Computed values

r²SCAN gives trigonal Rb<sub>3</sub>AgPd<sub>2</sub>F<sub>9</sub> in P-3m1 an average Bader volume of Rb of 24.3 Å³, an average Bader volume of Ag of 15.3 Å³, an average Bader volume of Pd of 13.5 Å³ and an average Bader volume of F of 14.1 Å³.
r²SCAN gives tetragonal Sr<sub>2</sub>Nb<sub>5</sub>O<sub>9</sub> in P4/mmm an average Bader volume of Sr of 16.9 Å³, an average Bader volume of Nb of 11.8 Å³ and an average Bader volume of O of 12.7 Å³.